Computed values

compound	space group	system	method	energy relative to the unstrained cell [meV/atom]	mean in-plane stress, positive in tension [GPa]
Ta4Co7Cu	C2/m	+1% biaxial strain in the (100) plane	EAM (force field)	2.446	2.938
RuIr3O8	R-3	+3% (11-20) biaxial strain	MACE-MPA-0 (machine-learned potential)	24.12	12.19